Simulation summary

compound & symmetry & theory & volumetric mass density [g/cm^3] & E$_{compound}$ − E$_{competing}$ phases [meV atom⁻¹] & energy of cohesion [eV per atom] \\
\hline
monoclinic Lu$_{3}$InSe$_{5}$ & P2$_{1}$/m, monoclinic & r2SCAN+rVV10 & 7.10 & 44 & 5.10 \\
trigonal InGeTaO$_{6}$ & P312, trigonal & r²SCAN & 7.54 & 79 & 5.76 \\